Q: What does r2SCAN+SOC give for Ta3Pd2 (I4/mmm) (-2% biaxial strain in the (001) plane) (remark: doubtful)?
A: The total energy per atom referenced to zero strain is 11.04 meV per atom.

Q: What does HSE06 give for BaSrRuCdO6 (Cm, monoclinic) (remark: doubtful)?
A: The calculated bandgap energy is 0.94 eV.

Q: What does PBEsol give for Pt4ZnGe2 (P4/mmm)?
A: The bulk modulus is 189 GPa.

Task: estimate the MACE-MPA-0 (machine-learned potential) result for CaHfO3 (Cmcm, orthorhombic) (remark: without LO-TO splitting).
Answer: ω_max(Γ) 733 cm-1